triclinic GaB₄As₃PSb (P1, No. 1), -0.8% [100] uniaxial strain / B1WC / computed band-gap energy: 1.66 eV
AlB2N3 (P3m1), at 1.5 GPa / r2SCAN / volume change: -0.504 %
trigonal MgAg₂Te₂ (P-3m1, No. 164) / r2SCAN / harmonic mean of the directional hole effective masses: 0.451 m_e / modulus of rigidity (Hill average): 21.21 GPa / VRH-averaged elastic modulus E: 56.15 GPa / elastic stiffness constant C11: 74.28 GPa / elastic stiffness constant C12: 45.44 GPa
TaW2MoCo2 (Fmm2) / SevenNet-l3i5 (machine-learned potential) / lowest zone-center optical phonon frequency (negative if imaginary): 93.96 1/cm
orthorhombic Ta₂Ru₂CN₃ (Pmm2, No. 25) / PBEsol / average DOS within approximately ±0.2 eV of the Fermi level: 0.480 states/eV per atom / modulus of rigidity (Hill average): 171.5 GPa / VRH-averaged elastic modulus E: 440.2 GPa / Poisson's ratio from the Hill-averaged bulk and shear moduli: 0.283 / longitudinal acoustic velocity (polycrystalline average): 6.690 km/s / polycrystalline shear wave velocity: 3.679 km/s
tetragonal ordered AuCd₀.₅Zn₀.₅ (P4/mmm, No. 123) / LDA / formation energy from the elements: -0.23 eV per atom
ScGeIO6 (P312) / PBEsol (remark: doubtful) / mean electronic dielectric constant ε∞: 5.919 / zero-frequency electronic refractive index (directional average): 2.433
SrCoF6 (R-3m), +1.5% uniaxial strain along [1-100] / PET-OMat-S (machine-learned potential) / volume per atom: 12.8 Å^3/atom
rhombohedral MgZn₄S₃Te₂ (R3m, No. 160) / HSE06 / formation energy from the elements: -0.82 eV per atom
Ba2Al2O5 (I-42m) / HLE16 / CBM effective mass: 0.59 m_e
trigonal Sc₂ZrN₃ (P-3m1, No. 164) / r2SCAN / formation energy from the elements: -2.15 eV per atom
Nb2CoIr3 (R-3m) / AM05 / formation energy from the elements: -0.28 eV per atom